Computed values

Compound, System, Method, Remark, Point-defect segregation energy from bulk MoSi2 (negative if exothermic) [eV]
diffusion of the interstitial C along the coincidence interface of tetragonal MoSi2(110) with Ti-terminated TiN(111), "coincidence-site match of 4:9 surface cells, θ = 0.1°, TiN strain 0.9%, 0.6%", DFT-PBEsol, the same calculation in r2SCAN missed its lab check; an idealized interface, -3.47
diffusion of the pair of substitutional Mg and a vacancy on Si sites along the (211) twin boundary in C11b MoSi2, -, DFT-r2SCAN, "not checked against measurements; may be too low, as the bulk's cell is small", -2.79